With r²SCAN+rVV10, we obtain for a surface Ru atom (bonded to 6 Al and 4 Ru, and to Al of the adsorbate; level with the adsorbate-free surface's top heavy atom) beside intact adsorbed AlMe2(OiPr) on clean RuAl(110) (surface concentration Γ = 1.00 nm⁻²) (remark: at best metastable, as a reacted form is lower) a shortest bond length Ru-Al of 2.55 Å, a longest bond length Ru-Al of 2.66 Å, a shortest bond length Ru-Ru of 2.85 Å, a longest bond length Ru-Ru of 3.11 Å and a bond length Ru-Al (to the adsorbate) of 2.61 Å.